* KNaNpCl$_{6}$ [P$\bar{3}$1c]: r2SCAN+rVV10 hole effective mass along the c axis 18 m_e
* Cs$_{2}$MgBe$_{2}$S$_{4}$ [C2/m]: r²SCAN effective hole mass parallel to b 0.44 m_e, hole effective mass at 5° from the c axis 6.8 m_e, effective mass of holes at 5° to the bc-plane normal 36 m_e
* Cs$_{2}$CuNbS$_{4}$ [Fddd]: r2SCAN+rVV10 hole effective mass along a 1.2 m_e, hole effective mass along the c axis 1.9 m_e, effective hole mass parallel to b 5.8 m_e
* BaSr$_{2}$Bi$_{2}$ [P$\bar{3}$m1]: r2SCAN+rVV10 m* of holes parallel to the (001) plane 2.4 m_e, hole effective mass along the c axis 0.27 m_e
* Cs$_{2}$Rb$_{3}$AgCl$_{6}$ [C2/m]: r2SCAN+rVV10 hole eff. mass (2° from [101]) 13 m_e
* hexagonal WSi2 [P6222]: r²SCAN m* of holes parallel to the (001) plane 0.54 m_e, hole effective mass along the c axis 0.40 m_e
* C$_{32}$H$_{30}$Si$_{2}$ [P$\bar{1}$]: r2SCAN+rVV10 hole eff. mass (22° from [1$\bar{1}$0]) 5.2 m_e, hole eff. mass (9° from [110]) 13 m_e
* Rb$_{5}$PdPoO$_{2}$ [P4/mmm]: r2SCAN+rVV10 m* of holes parallel to the (001) plane 4.0 m_e
* NiMo$_{2}$Re$_{2}$S$_{8}$ [Imm2]: r²SCAN effective hole mass parallel to b 2.9 m_e, hole effective mass along a 3.0 m_e, hole effective mass along the c axis 5.7 m_e
* SrMn$_{2}$(PO$_{4}$)$_{2}$ [R$\bar{3}$]: r2SCAN+U m* of holes parallel to the (001) plane 6.8 m_e
* Li2CaPbCl6 [R3]: r²SCAN m* of holes parallel to the (001) plane 3.2 m_e, hole effective mass along the c axis 26 m_e
* SnGeCl4 [C2/m]: r2SCAN+rVV10 hole effective mass at 5° from the c axis 1.5 m_e, effective hole mass parallel to b 1.9 m_e, effective mass of holes at 5° to the bc-plane normal 3.6 m_e